Calculations on the gas-phase dissociation SiI(OMe)2⁻ → Si(OMe)2 + I⁻ with ωB97M-V//ωB97X-D3(BJ) (remark: not checked against measurements) yield a ΔE of dissociation at 0 K of 0.68 eV.